SevenNet-l3i5 (machine-learned potential) run on orthorhombic Sr2RuO2S2 (space group Imm2), +1% biaxial strain parallel to (001) finished: energy difference ΔE with respect to the unstrained lattice = 1.833 meV/atom, average in-plane normal stress (+ tensile, − compressive) = 1.481 GPa